DFT results

CN (Pnnm), +0.5% uniaxial deformation along [010] by optB88-vdW → wavenumber of the lowest-lying optical phonon at the Brillouin zone centre (negative if imaginary) 294.1 cm⁻¹
Pt5Sn (P-62m) by DFT-r2SCAN → wavenumber of the lowest-lying optical phonon at the Brillouin zone centre (negative if imaginary) 39.99 cm⁻¹